Task: estimate the r2SCAN+rVV10 result for In_i in AsIn2P (space group P-4m2, #115) (remark: sensitive to the k-mesh, may include the filling of a band).
Answer: binding energy of one added In atom -3.24 eV